Calculated properties

crystal  symmetry  method  average DOS within approximately ±0.4 eV of the Fermi level [states/eV per atom]  formation energy referenced to the Pmm2 phases of TiSi₃C₄ and TiV₃C₄ [meV per atom]
TiV₂SiC₄  Pmm2  r2SCAN-L  0.480  76.86